formula; space group; system; method; remark; result
FNa₃Te; Pm3̄m; -; HSE06; -; calculated band gap 3.19 eV
Ge₃LaZn; I4̄m2; -; r²SCAN; -; "density of states within about 0.2 eV of the Fermi level 0.395 states/eV per atom; Drude plasma energy (mean over directions) 4.543 eV; Drude plasma energy (in the basal plane) 4.572 eV; Drude plasma energy (along c) 4.485 eV; resistivity times mean free path, ρλ (mean over directions) 16.38 10⁻¹⁶ Ω m²; resistivity times mean free path, ρλ (in the basal plane) 16.39 10⁻¹⁶ Ω m²"
SnYZr; P4/nmm; on the lattice of YZrBi; HSE06; -; calculated band gap 0.00 eV
Ca₂Pd; I4/mcm; -; r²SCAN; -; phonon-limited resistivity at 300 K 15.9 μΩ cm
ordered Hf₀.₅Zr₀.₅O₂; Pc; -1% biaxial strain in the (001) plane; HSE06; -; calculated smallest direct gap 5.885 eV
CdMg₃SSeTe₂; Cm; -; HSE06; doubtful; hole mass (harmonic mean over directions) 0.512 m_e
Cd₃Sc₄Sn₄Zn; Imm2; -; vdW-DF-C09; doubtful: it includes the strain energy of another functional's geometry; energy of formation -0.40 eV/atom
ordered PdIn₀.₅Ga₀.₅; P4/mmm; -; optB88-vdW; -; lowest optical phonon at the zone centre (negative if imaginary) 66.80 cm⁻¹
Mg₃S₄Sn; P4/mmm; -; HSE06; without LO-TO splitting; top optical phonon 318 cm-1
Cr₃V₈W; C2/m; -; MACE-MPA-0 (machine-learned potential); -; bulk modulus 228 GPa
MnP2; P6/mmm; -; HSE06; not the ground state; "density of states within about 0.4 eV of the Fermi level 0.424 states/eV per atom; highest zone-centre vibration of the computed cell 239.7 cm⁻¹; largest spin moment on one atom 4.399 μB"
Ag₃MgPd₂; P6/mmm; -; HSEsol; without LO-TO splitting; top optical phonon 289 cm-1